Calculated properties

O vacancy near the interface of the (001) face of monoclinic ZrO2 on amorphous SiO2, m-ZrO2, 1.5 Å from interface 1, 3×Zr coordination
functional: hybrid DFT (HSE06)
remark: one site in one model; one charge is only metastable; this method missed its lab check
transition level above valence band of monoclinic ZrO2 (-1/-2): 5.50 eV
transition level below conduction band of monoclinic ZrO2 (-1/-2): -0.30 eV
transition level above valence band of amorphous SiO2 (-1/-2): 6.04 eV
transition level below conduction band of amorphous SiO2 (-1/-2): 1.43 eV